Computed values

TM run on (11-20) Be2Hf surface [P6/mmm], 5.6 Å thick finished: computed band gap = 0.00 eV
r2SCAN+rVV10+SOC run on (10-10) YPt2Sn surface [P63/mmc], 11.7 Å thick finished: computed band gap = 0.00 eV
HSE06+D3 run on Ti3Br5Cl [Cm] finished: computed band gap = 1.11 eV
HSEsol run on RaF2 [Fm-3m] finished: computed band gap = 7.79 eV
hybrid DFT (HSE06) run on HfPd2In, (110) thin film, ca. 10 Å thick, outermost indium exchanged for aluminum finished: computed band gap = 0.00 eV
HSEsol run on (110) Nb8Ni surface [I4/mmm], 20.3 Å thick finished: computed band gap = 0.00 eV
hybrid DFT (HSE06) run on (100) TaAsTe surface [Immm], 5.4 Å thick finished: computed band gap = 0.00 eV
HISS run on (101) Nb4Sn3 surface [I4/mmm], 7.0 Å thick finished: computed band gap = 0.00 eV